At the r2SCAN+DMFT at 600 K with a fixed double counting, paramagnetic level, MnAuHg [I4mm] (double counting: fixed, kelvin: 600) shows a band gap of the paramagnetic state from DMFT of 0.0 eV, a largest dynamically screened local magnetic moment along a single axis in the paramagnetic phase (DMFT) of 3.75 Bohr magnetons and a largest unscreened (instantaneous) local moment along one axis within DMFT of 3.84 Bohr magnetons.